Computed values

r2SCAN meta-GGA run on low-density a-InGaZnO4 (ρ = 5.53 g/cm³), O atom (bonded to 1 In, 1 Ga and 1 Zn; 2.40 Å from the defect) at an O vacancy holding one H (charge -1; as H on metal; the missing O was bonded to 3 In and 1 Ga; nearest metals Ga at 2.0 Å, In at 2.2 Å, In at 2.3 Å, In at 2.7 Å and In at 3.0 Å) (remark: such values missed their lab check; a learned potential made the glass; metals trap two of the electrons, and in HSE06 such forms are almost never as stable as charge +1) finished: ¹⁷O quadrupolar coupling constant C_Q = 3.78 MHz, EFG asymmetry parameter η = 0.33